We ran optPBE-vdW on Cs4H4TeSSe2 (space group Cm) and found that its theoretical minimum direct energy gap is 2.574 eV.

We ran GLLB-SC on Zn<sub>4</sub>SSe<sub>2</sub>Te (space group Amm2, No. 38) and found that its theoretical minimum direct energy gap is 1.303 eV.

We ran SCAN0 on CsAg<sub>2</sub>Cl<sub>3</sub> (space group Immm, No. 71) and found that its theoretical minimum direct energy gap is 4.602 eV.

When Li<sub>5</sub>TaO<sub>5</sub> (space group C2/m, No. 12) is calculated with PBEsol, the theoretical minimum direct energy gap is 3.876 eV.

We ran GW (G0W0 from LDA) on Sr<sub>3</sub>STe<sub>2</sub> (space group P-3m1, No. 164) and found that its theoretical minimum direct energy gap is 3.416 eV.

We ran TASK on ScSbSe3 (space group P21/m) (+2% uniaxial strain along [100]) and found that its theoretical minimum direct energy gap is 1.436 eV.

When LaIrAs<sub>2</sub> (space group R-3m, No. 166) is calculated with r2SCAN (remark: doubtful: the gap is so narrow that the bands may be crossed or inverted), the theoretical minimum direct energy gap is 0.115 eV.

When NaN<sub>3</sub> (space group P4/mmm, No. 123) is calculated with r²SCAN+rVV10, the theoretical minimum direct energy gap is 3.039 eV.

We ran r²SCAN+D3(BJ) on Mo<sub>3</sub>SSe<sub>4</sub>Te (space group Cm, No. 8) (-1.2% biaxial strain parallel to (100)) and found that its theoretical minimum direct energy gap is 1.446 eV.

When ZrSnSSe<sub>3</sub> (space group P3m1, No. 156) (pressure: 1.5 GPa) is calculated with RS-DDH, the theoretical minimum direct energy gap is 1.603 eV.

We ran DSH on wurtzite AlP (space group P63mc) and found that its theoretical minimum direct energy gap is 3.335 eV. Experiment gives AlP (F-43m) a smallest direct gap of 3.6 eV (298 K).

When SbNS<sub>2</sub>Cl<sub>6</sub> (space group Immm, No. 71) (pressure: 2 GPa) is calculated with HSE06+D3, the theoretical minimum direct energy gap is 2.655 eV.

We ran HSE06 on CdZnTe<sub>2</sub> (space group Pmm2, No. 25) (+2% biaxial strain parallel to (001)) and found that its theoretical minimum direct energy gap is 1.657 eV, its E<sub>strained</sub> − E<sub>unstrained</sub> is 3.999 meV atom⁻¹ and its mean in-plane stress (negative in compression) is 0.982 GPa.

We ran GW (G0W0 from PBE) on Ga<sub>3</sub>P<sub>2</sub>As (space group P3m1, No. 156) (-0.75% biaxial strain parallel to (0001)) and found that its theoretical minimum direct energy gap is 1.872 eV.

When zinc-blende MgSe (+3.6% shear deformation between [001] and [110]) is calculated with PBEsol, the theoretical minimum direct energy gap is 2.394 eV. Measurements on unstrained MgSe (zincblende, F-43m) find a band gap of 4.0 eV.

When hexagonal WSi<sub>2</sub> (space group P6<sub>2</sub>22, No. 180) (ε_[11-20] = -0.8%, uniaxial) is calculated with M06-HF, the theoretical minimum direct energy gap is 5.815 eV.